Calculated properties

Q: What does r2SCAN+D3(BJ) give for neutral Sc on the Li site in Li1 O6 Sc1 Ti2 in R3 (40-atom cell)?
A: The total magnetization of the cell is 2 μ_B and the largest on-site spin moment is 0.272 μ_B.